At the r2SCAN level, ordered Sn0.25Si0.75 (space group #156) (ε_biax = -2.4% in the (0001) plane) shows a strain perpendicular to the (0001) plane of 0.847 %.

According to PBEsol, InAl2N3 (space group #156) (ε_biax = -3% in the (0001) plane) has a strain perpendicular to the (0001) plane of 1.423 %.

According to PBEsol, alpha-alane (AlH3) (ε_biax = -0.75% in the (0001) plane) has a strain perpendicular to the (0001) plane of 0.234 %.

According to PBEsol, sudburyite (PdSb) (ε_biax = +1% in the (0001) plane) has a strain perpendicular to the (0001) plane of -1.038 %.

According to PBEsol, BeCdSSe (space group #156) (ε_biax = -1.5% in the (0001) plane) has a strain perpendicular to the (0001) plane of 0.797 %.

At the PBEsol level, wurtzite InN (space group #186) (ε_biax = -2.4% in the (0001) plane) shows a strain perpendicular to the (0001) plane of 1.873 %.

According to r2SCAN, rhombohedral BaTiO3 (ε_biax = +1% in the (0001) plane) has a strain perpendicular to the (0001) plane of -0.256 %.

According to PBEsol, hcp Mg (ε_biax = +1% in the (0001) plane) has a strain perpendicular to the (0001) plane of -0.430 %.